LAK ΔSCF on r2SCAN geometries gives an In atom (with a share of the trapped electrons; neighbours O at 2.11 and 2.26 Å; nearest metal Ga at 2.91 Å; 2.31 Å from the defect) at an O vacancy holding one H (charge -1; as H on metal; the missing O was bonded to 1 In, 1 Ga and 2 Zn; nearest metals Zn at 1.9 Å, Ga at 1.9 Å, In at 2.3 Å, Zn at 2.4 Å and Ga at 3.5 Å) in reduced-density amorphous InGaZnO₄ (ρ = 5.53 g cm⁻³) (remark: not checked against measurements; a learned potential made the glass; it may ionize in a larger cell; metals trap two of the electrons, and in HSE06 such forms are almost never as stable as charge +1; without the cell's charged background, about 0.2 eV higher per unit of positive charge) a core-level In 3d binding-energy shift (relative to its element's mean in the defect-free film) of -0.48 eV.